First-principles data

Task: estimate the r²SCAN+rVV10 result for SrTi(PO4)2 (C2/c).
Answer: net magnetization 0.00 μB/atom

Task: estimate the r2SCAN meta-GGA result for orthorhombic YPtGa (Pnma).
Answer: net magnetization 0.00 μB/atom

Task: estimate the r²SCAN+rVV10 result for tetragonal Hg2Cd (I4/mmm).
Answer: net magnetization 0.00 μB/atom

Task: estimate the r2SCAN meta-GGA result for Ba2Nb2O7 (C2/m).
Answer: net magnetization 0.00 μB/atom